Calculated properties

| Crystal | Symmetry | System | Functional | Remark | Result |
|---|---|---|---|---|---|
| ferruccite (NaBF4) | - | +2.4% [001] uniaxial strain, lateral dimensions fixed | MACE-MPA-0+D3(BJ) (machine-learned potential) | - | strain energy 1.168 meV/atom; uniaxial stress (tension positive) 1.193 GPa |
| MgHg5S2Te4 | P3m1 | biaxially strained by +2.4% in the (0001) plane | DFT-PBEsol | - | strain energy 7.978 meV/atom; average in-plane stress (tensile positive) 1.726 GPa |
| Ga6AlN2As5 | Cm | uniaxial strain ∥ [010]: -1.2% | DFT-PBEsol | - | strain energy 1.072 meV/atom; uniaxial stress (tension positive) -1.460 GPa |
| Co3CuNi4 | Cm | +3% biaxial strain in (001), no Poisson relaxation | MACE-MPA-0 (machine-learned potential) | - | strain energy 27.12 meV/atom; average in-plane stress (tensile positive) 12.02 GPa |
| SrO2 | I4/mmm | uniaxial strain ∥ [100]: -1% | DFT (LDA) | - | strain energy 0.653 meV/atom; uniaxial stress (tension positive) -1.593 GPa |
| B2 FeAl | - | biaxially strained by +0.8% in the (111) plane | SevenNet-l3i5 (machine-learned potential) | - | strain energy 1.989 meV/atom; average in-plane stress (tensile positive) 3.334 GPa |
| ZnGa3 | P4/mmm | +1% uniaxial strain along [110] | MACE-MPA-0 (machine-learned potential) | doubtful: it relaxed to a cell whose proportions differ from the given one's by over 8% | strain energy 0.096 meV/atom; uniaxial stress (tension positive) 0.163 GPa |
| Ga2Al2N3P | Cm | +2% [001] uniaxial strain, lateral dimensions fixed | PET-OMat-S (machine-learned potential) | - | strain energy 3.558 meV/atom; uniaxial stress (tension positive) 4.193 GPa |
| corundum-type Mg4Ta2O9 | P-3c1 | +0.75% biaxial strain in the (0001) plane | MACE-MPA-0 (machine-learned potential) | - | strain energy 1.260 meV/atom; average in-plane stress (tensile positive) 2.383 GPa |
| Ni3In4Sn | P4mm | +1.5% uniaxial strain along [110] | DFT-r2SCAN | - | strain energy 1.113 meV/atom; uniaxial stress (tension positive) 1.179 GPa |
| Nb3CoNi2Si3 | P3m1 | +1% biaxial strain in the (0001) plane | DFT-PBEsol | - | strain energy 2.353 meV/atom; average in-plane stress (tensile positive) 2.598 GPa |
| MoRh3Al2 | P4/mmm | -1.5% uniaxial strain along [001] | MACE-MPA-0 (machine-learned potential) | - | strain energy 2.176 meV/atom; uniaxial stress (tension positive) -3.345 GPa |
| ZrSe2O6 | P-3m1 | biaxially strained by -3% in the (0001) plane | MACE-MPA-0+D3(BJ) (machine-learned potential) | - | strain energy 16.18 meV/atom; average in-plane stress (tensile positive) -5.198 GPa |
| Ga3AlP2As2 | Fmm2 | biaxially strained by +1% in the (100) plane | GFN1-xTB (tight binding) | - | strain energy 1.806 meV/atom; average in-plane stress (tensile positive) 1.267 GPa |
| W2SSe2Te | P3m1 | +1.6% biaxial strain in the (0001) plane | optB86b-vdW | - | strain energy 7.173 meV/atom; average in-plane stress (tensile positive) 3.361 GPa |
| wurtzite AlP | - | biaxially strained by -2.25% in the (0001) plane | GFN1-xTB (tight binding) | - | strain energy 11.15 meV/atom; average in-plane stress (tensile positive) -3.852 GPa |